Calculated properties

Ag1 Ti2 (I4/mmm, #139), substitutional Cd impurity at the Ti site, x_Cd = 10% | DFT-LDA | density of electronic states g(E) within roughly 0.4 eV on either side of the Fermi level 0.841 states/eV per atom
AuAlSeS (Cm) | HISS | bulk modulus B 82 GPa
Ca1 La1 Si2(001) (Cmcm, #63), 9.8 Å thin film | GGA-PBEsol | density of electronic states g(E) within roughly 0.2 eV on either side of the Fermi level 0.555 states/eV per atom
HfTi3Br10I2 (Cm) | rVV10 | density of electronic states g(E) within roughly 0.4 eV on either side of the Fermi level 0.608 states/eV per atom | electron spin polarization in an energy window around E$_{F}$ 26.33 % | max. atomic spin moment m$_{s}$ 0.815 μ_B | mixing enthalpy with respect to Amm2 Ti$_{2}$Br$_{5}$I and Amm2 Hf$_{2}$Br$_{5}$I -15.28 meV per atom